DFT results

Al₄Sb₃As (P4̄3m, No. 215), silver-on-aluminum substitution (AgAl), an ordered alloy | r²SCAN+rVV10 | nearest-neighbor Ag-As distance (charge state -1): 2.55 Å | displacement of Ag from the lattice site in charge state -1: 0.13 Å | nearest-neighbor Ag-As distance (charge state -2): 2.55 Å | displacement of Ag from the lattice site in charge state -2: 0.10 Å